Calculated properties

formula; case; theory; remark; initial-state O 1s binding energy relative to the average for oxygen in the defect-free film [eV]; initial-state chemical shift of the O 1s XPS binding energy from the same atom's defect-free value [eV]
amorphous InGaZnO4; "O atom (bonded to 1 In, 1 Ga and 1 Zn; 3.31 Å from the defect) at an O vacancy holding one H (charge -1; as H on metal; the missing O was bonded to 2 In and 2 Zn; nearest metals Zn at 1.8 Å, Zn at 2.0 Å, In at 2.1 Å, In at 2.6 Å and Zn at 3.8 Å)"; DFT (r2SCAN); "not checked against measurements; a learned potential made the glass; it may ionize in a larger cell; metals trap two of the electrons, and in HSE06 such forms are almost never as stable as charge +1; without the cell's charged background, about 0.2 eV higher per unit of positive charge; with the core hole its sign may differ"; -0.74; -0.01
amorphous In-Zn-O with In:Zn = 2:1; "O atom (bonded to 4 In; 3.79 Å from the defect) at interstitial H (charge -1; as H on metal; nearest metals In at 1.8 Å, In at 2.1 Å, In at 2.4 Å, Zn at 3.0 Å and Zn at 3.1 Å)"; DFT (r2SCAN); "not checked against measurements; a learned potential made the glass; usually not the lowest form at this charge; without the cell's charged background, about 0.2 eV higher per unit of positive charge; with the core hole its sign may differ"; -0.45; 0.03
a-InGaZnO (In:Ga:Zn = 5:1:6); "O atom (bonded to 4 Zn; 3.23 Å from the defect) at an O vacancy (charge 0; the missing O was bonded to 2 In and 2 Zn; nearest metals In at 1.7 Å, Zn at 1.7 Å, In at 2.4 Å, Zn at 2.7 Å and Zn at 3.1 Å)"; DFT (r2SCAN); "not checked against measurements; a learned potential made the glass; with the core hole its sign may differ"; 0.15; 0.20
amorphous In-Ga-Zn oxide (In:Ga:Zn = 2:1:2); "O atom (bonded to 1 In, 1 Ga and 1 Zn; 3.22 Å from the defect) at an O vacancy (charge +2; the missing O was bonded to 1 In and 3 Zn; nearest metals Zn at 1.9 Å, Zn at 2.4 Å, Zn at 2.4 Å, In at 2.6 Å and Zn at 3.1 Å)"; DFT (r2SCAN); "not checked against measurements; a learned potential made the glass; without the cell's charged background, about 0.2 eV higher per unit of positive charge; with the core hole its sign may differ"; -0.09; -0.04
a-InGaZnO (In:Ga:Zn = 1:1:2); "O atom (bonded to 1 Ga and 3 Zn; 3.01 Å from the defect) at an O vacancy (charge +2; the missing O was bonded to 2 Ga and 1 Zn; nearest metals Zn at 2.6 Å, Ga at 2.9 Å, Ga at 3.0 Å, Zn at 3.1 Å and Zn at 3.2 Å)"; DFT (r2SCAN); "not checked against measurements; a learned potential made the glass; includes a lasting rearrangement of the glass; without the cell's charged background, about 0.2 eV higher per unit of positive charge; with the core hole its sign may differ"; 0.98; 0.41
amorphous In-Ga-Zn oxide (In:Ga:Zn = 3:1:1); "O atom (bonded to 1 In and 2 Ga; 2.43 Å from the defect) at an O vacancy (charge +2; the missing O was bonded to 1 In, 1 Ga and 1 Zn; nearest metals In at 2.1 Å, Ga at 2.1 Å, Zn at 2.4 Å, In at 3.2 Å and Ga at 3.3 Å)"; DFT (r2SCAN); "not checked against measurements; a learned potential made the glass; without the cell's charged background, about 0.2 eV higher per unit of positive charge; with the core hole its sign may differ"; 0.56; 0.20
a-InGaZnO (In:Ga:Zn = 1:4:1); "O atom (bonded to 1 Ga and 2 Zn; 3.26 Å from the defect) at interstitial H (charge -1; as H on metal; nearest metals Ga at 1.7 Å, Zn at 1.8 Å, Ga at 2.8 Å, Ga at 3.0 Å and Ga at 3.1 Å)"; DFT (r2SCAN); "not checked against measurements; a learned potential made the glass; usually not the lowest form at this charge; without the cell's charged background, about 0.2 eV higher per unit of positive charge; with the core hole its sign may differ"; -0.84; 0.00
amorphous In-Ga-O with In:Ga = 2:1; "O atom (bonded to 1 In and 2 Ga; 3.00 Å from the defect) at an O vacancy holding one H (charge -1; as H on metal; the missing O was bonded to 2 In and 1 Ga; nearest metals Ga at 1.9 Å, In at 2.2 Å, In at 2.3 Å, In at 3.0 Å and In at 3.6 Å)"; DFT (r2SCAN); "not checked against measurements; a learned potential made the glass; it may ionize in a larger cell; metals trap two of the electrons, and in HSE06 such forms are almost never as stable as charge +1; includes a lasting rearrangement of the glass; without the cell's charged background, about 0.2 eV higher per unit of positive charge; with the core hole its sign may differ"; 0.50; 0.07